Compound, Case, Method, Remark, Result
amorphous indium-zinc oxide (1:5 In:Zn), "Zn atom (bonded to 4 O; 3.31 Å from the defect) at an O vacancy (charge +2; the missing O was bonded to 2 In and 2 Zn; nearest metals Zn at 2.0 Å, In at 2.4 Å, Zn at 2.6 Å, In at 2.9 Å and Zn at 3.3 Å)", LAK on r²SCAN geometries, such values missed their lab check; a learned potential made the glass, nuclear quadrupole coupling constant C_Q of ⁶⁷Zn 18.7 MHz
amorphous indium-zinc oxide (1:1 In:Zn), "O atom (bonded to 3 In and 1 Zn; 3.75 Å from the defect) at interstitial H (charge -1; as a hydroxyl; nearest metals Zn at 2.5 Å, Zn at 2.5 Å, In at 2.6 Å, In at 2.9 Å and In at 3.1 Å)", r²SCAN, "not checked against measurements; a learned potential made the glass; it may ionize in a larger cell; metals trap two of the electrons, and in HSE06 such forms are almost never as stable as charge +1; includes a lasting rearrangement of the glass; without the cell's charged background, about 0.2 eV higher per unit of positive charge; with the core hole its sign may differ", initial-state O 1s core-level binding energy shift relative to the O average in the defect-free film 0.10 eV; defect-induced initial-state shift in the O 1s binding energy of the same atom 0.17 eV
SiO2 on Si0.75Ge0.25(110) strained to Si, "Si dangling bond (backed by three Si, a centre of the Pb family) near the interface, 0.9 Å into the Si0.75Ge0.25 from interface 1, total charge 0, reaction: Si• + NH3 → Si-NH2 + H", HSE06 + transition-state theory with a kT/h prefactor, "one path at one site in one model; the bonds that change differ from those named; the released atom ends up bonded, not free; the products have a lower arrangement; not checked against measurements", "log10 k_−1 (k_−1 in s⁻¹, reverse step, ZPE-corrected) at 125 °C 11.0; log10 k_−1 (k_−1 in s⁻¹, reverse step, ZPE-corrected) at 400 °C 12.0"
gas-phase dissociative ionization e⁻ + MnCp(CO)2(PH3) → MnCp(CO)2⁺ + PH3 + 2 e⁻, -, ωB97M-V//ωB97X-D3(BJ), not checked against measurements; the double hybrid and the other functionals disagree; a ground state's spin is unsure, thermochemical onset at 0 K 7.90 eV
"W(110) with 0.5 ML O in threefold hollows, (2×1)", "band of the W-O stretch of O bonded to Hf and two W (one mode per cell) at the reacting site after the step HfCl4 → HfCl3* + Cl*, 1.1 nm² per periodic cell", GGA-PBEsol, such values missed their lab check in r2SCAN+rVV10; the product may have lower forms, vibrational frequency in the harmonic approximation 416 cm⁻¹
"thermal ALD of Cu on Cu(111) from Cu(acac)2, then chd", "doses: 10 Pa for 2 s then 100 Pa for 10 s, with 5 s purges, acac: acetylacetonate, chd: 1,3-cyclohexadiene", a mean-field microkinetic model on r²SCAN+rVV10//rev-vdW-DF2 (worse than guessing on published processes), "this model missed its lab check; the precursor already loosens a ligand as it lands; the model has no sink for the precursor's carbon, so any that stays limits growth; no sign that the precursor is stable; the window has gaps", high-temperature end of the ALD window for a scan from 50 to 400 °C 400 °C
reaction Al(N(CH3)2)2* → Al(N(CH3)2)* + N(CH3)2* on Al-terminated D023-ZrAl3(110), -, rev-vdW-DF2, -, "Al-N separation at the saddle point for the dissociating bond 3.17 Å; magnitude of the TS imaginary frequency with the slab atoms held fixed 133 cm⁻¹; q_ads(TS), net Bader charge -1.28 e; E_ZPE(TS) − E_ZPE(IS) -0.05 eV"
F occupying the oxygen site in a-InGaZnO4 cooled from the melt at 3 K/ps, "In–O bond distances of 2.06, 2.09 and 2.10 Å at this oxygen site before the defect is introduced", HISS, a learned potential made the glass; not checked against measurements; one site in one model, "Fermi level, counted upwards from the conduction band minimum, at which the ion takes two electrons and parts into a neutral O vacancy and a distant ion (charge +1) 0.22 eV"
Pca2_1 Hf0.5Zr0.5O2 (001) slab in vacuum (6 cation layers), "c-axis polar, Hf and Zr planes alternating, (1×2) cell, 2 OH⁻ adsorbed at the positive polar face and 2 H⁺ at the negative polar face, 2 Dy substituted for Hf and 1 O vacancy in each 53 Å² cell, dopants in the first cation layer of the positive polar face", LDA on r²SCAN+rVV10 geometries, the same calculation in r2SCAN+rVV10 missed its lab check; includes a lasting rearrangement of the host; includes the doped film's leaving its phase with the dopants in the middle; includes a move of the O vacancy to the surface with the dopants in the middle, "Dy dopant segregation energy referenced to the mid-film position, negative for favorable segregation 0.028 eV per Dy"
a layer of atomic F on the Si-terminated ZrSi2(021) surface, "axes c < a < b, 9.8 F atoms/nm²", RPBE on rescaled rev-vdW-DF2 geometries, the same calculation in rev-vdW-DF2 missed its lab check on pure metals, "average F adsorption energy referenced to gaseous HF less half a H2 molecule, negative if exothermic -1.01 eV"
amorphous In-Ga-Zn oxide (In:Ga:Zn = 3:1:1), "In atom (bonded to 5 O at 2.08 to 2.30 Å), defect-free, quenched sample 8", HSE06 on r²SCAN geometries, "such values missed their lab check, which had only other elements; a learned potential made the glass", ¹¹⁵In NMR quadrupolar coupling parameter C_Q -263 MHz
Ir atom dissolved interstitially in amorphous SiBCN with 8% H content, E_F − E_VBM = E_g/2, PBEsol on r²SCAN geometries, not checked against measurements; the glass is a bond-switching model; no lower charge was tried; the guest binds to a flaw of the glass in some cells, most stable charge state -1 e